Calculated properties

| crystal | system | method | RI | birefringence magnitude | expt. |
|---|---|---|---|---|---|
| zinc-blende CuBr | geometry optimized with r2SCAN | r²SCAN with independent particles and G0W0's gap, at 589 nm | 2.19 | 0.000 | refractive index 2.201 (at 488 nm) |